Computed values

crystal, system, functional, directionally averaged hole effective mass (harmonic mean) [m0]
zinc-blende GeC, biaxially strained by -0.75% in the (110) plane, GLLB-SC, 0.363